hydroxylated α-cristobalite SiO$_2$(101) (single silanols, 4.9 OH/nm²), band of the antisymmetric La-O stretch of OH bonded to La (one mode per cell) at the reacting site before the step La-O-H* + Hf(NMe2)4 → La-O-Hf(NMe2)3* + HNMe2 (earlier: LaCp3 binds at O-H and loses Cp as CpH, then H2O replaces the grafted group's Cp with OH, releasing CpH (twice)), 1.6 nm² cell by r²SCAN+rVV10 (remark: other bonds also changed, which the equation doesn't show; less sure, as it couples to atoms that were held) -> relative weight of the specified vibration in the band 71 %